* α-Al2O3 (R-3c), N on O's site next to a vacancy of O, charge 0, spin 1/2, about C1 symmetry, nucleus: Al with 5 O at 1.87 to 2.04 Å and 1 N at 1.88 Å, 5.76 Å from the atom with the most spin: r2SCAN on HSE06 geometries (remark: the isotropic part lacks core polarization) isotropic ²⁷Al hyperfine coupling a 29.5 MHz, axial ²⁷Al hyperfine coupling b (A∥ = a + 2b) 1.79 MHz
* wurtzite AlN, substitutional C on the N site next to an interstitial H atom, charge -1, spin 1/2, about Cs symmetry, nucleus: Al with 4 N at 1.85 to 1.90 Å, 4.06 Å from the atom with the most spin, mean of 2 alike: r2SCAN on HSE06 geometries (remark: this charge is never the stable one; the isotropic part lacks core polarization) isotropic ²⁷Al hyperfine coupling a 16.3 MHz, axial ²⁷Al hyperfine coupling b (A∥ = a + 2b) 1.14 MHz